Calculated properties

CCSD(T)//ωB97X-D3(BJ) run on gas-phase ion-pair formation e⁻ + RhMeF → RhF⁻ + CH3⁺ + e⁻ (remark: not checked against measurements; a ground state's spin is unsure) finished: thermochemical onset at 0 K = 10.72 eV
PBE0-D3(BJ)//ωB97X-D3(BJ) run on gas-phase dissociative ionization e⁻ + HfCp(NMe2)2 → Hf(NMe2)2⁺ + Cp + 2 e⁻ (remark: not checked against measurements) finished: thermochemical onset at 0 K = 9.85 eV
B2GP-PLYP-D3(BJ)//ωB97X-D3(BJ) run on electron-impact fragmentation of WO2(OH)2 gas into the cation WO(OH)2⁺ and the atomic anion O⁻ (remark: not checked against measurements) finished: thermochemical onset at 0 K = 13.59 eV
ωB97M-V//ωB97X-D3(BJ) run on gas-phase dissociative ionization e⁻ + ZrCl2(OMe)2 → ZrCl(OMe)2⁺ + Cl + 2 e⁻ (remark: not checked against measurements) finished: thermochemical onset at 0 K = 11.57 eV
PBE0-D3(BJ)//ωB97X-D3(BJ) run on reaction GeF3Br(g) + e⁻ → GeF2Br⁺(g) + F(g) + 2e⁻ (remark: not checked against measurements) finished: thermochemical onset at 0 K = 14.20 eV
PBE0-D3(BJ)//ωB97X-D3(BJ) run on gas-phase dissociative ionization e⁻ + AsH2(SMe) → AsH2 + SMe⁺ + 2 e⁻ (remark: not checked against measurements) finished: thermochemical onset at 0 K = 11.56 eV
B2GP-PLYP-D3(BJ)//ωB97X-D3(BJ) run on gas-phase negative ion formation via e⁻ + SiH2BrI → SiHBrI + H⁻ (remark: not checked against measurements) finished: thermochemical onset at 0 K = 3.13 eV
ωB97M-V//ωB97X-D3(BJ) run on gas-phase dissociative ionization e⁻ + SbH2Ph → SbHPh + H⁺ + 2 e⁻ (remark: not checked against measurements) finished: thermochemical onset at 0 K = 16.16 eV
B2GP-PLYP-D3(BJ)//ωB97X-D3(BJ) run on the gas-phase dissociative ionization e⁻ + Rh(MeCp)(C2H4) → Rh(C2H4) + MeCp⁺ + 2 e⁻ (remark: not checked against measurements; a ground state's spin is unsure) finished: thermochemical onset at 0 K = 11.42 eV
B2GP-PLYP-D3(BJ)//ωB97X-D3(BJ) run on the gas-phase dissociative electron attachment e⁻ + ZnFBr → ZnF⁻ + Br (remark: not checked against measurements) finished: thermochemical onset at 0 K = 1.88 eV
ωB97M-V//ωB97X-D3(BJ) run on gas-phase ion-pair formation e⁻ + Htriaz → (CH3)2CHNHNNC(CH3)2⁺ + H⁻ + e⁻, parent molecule: 1,3-diisopropyltriazene (remark: not checked against measurements) finished: thermochemical onset at 0 K = 8.51 eV
ωB97M-V//ωB97X-D3(BJ) run on gas-phase dissociative ionization e⁻ + SiCl4(NHMe2) → SiCl4 + HNMe2⁺ + 2 e⁻ (remark: not checked against measurements) finished: thermochemical onset at 0 K = 8.37 eV
B2GP-PLYP-D3(BJ)//ωB97X-D3(BJ) run on gas-phase dissociative ionization e⁻ + Ta(O)Me3 → TaMe3⁺ + O + 2 e⁻ (remark: not checked against measurements) finished: thermochemical onset at 0 K = 14.96 eV
B2GP-PLYP-D3(BJ)//ωB97X-D3(BJ) run on the gas-phase dissociative electron attachment e⁻ + (CH2SiH3)2 → SiH3CH2CH2 + SiH3⁻, parent molecule: 1,4-disilabutane (remark: not checked against measurements) finished: thermochemical onset at 0 K = 2.19 eV
CCSD(T)//ωB97X-D3(BJ) run on dissociative electron attachment to gas-phase AlHCl2 yielding AlHCl⁻ + Cl (remark: not checked against measurements) finished: thermochemical onset at 0 K = 3.45 eV
PBE0-D3(BJ)//ωB97X-D3(BJ) run on gas-phase dissociative electron attachment e⁻ + Si(CH2SiMe3)(OMe)3 → Si(OMe)3 + CH2SiMe3⁻ (remark: not checked against measurements) finished: thermochemical onset at 0 K = 3.34 eV